{"formula": "SrGe2P2", "sg": "P42mc", "case": "(100)-oriented surface", "xc": "r²SCAN+rVV10", "surface energy σ [J/m²]": 0.86}